Computed values

r2SCAN+rVV10 predicts that Sc-doped layered hexagonal AlN (25% of cation sites, layers held flat) (epitaxially strained to the (0001) plane of the wurtzite phase at -3% biaxial strain, single Al36Sc12N48 SQS) (remark: not checked against measurements) has an energy relative to the wurtzite film of 529.9 meV per formula unit.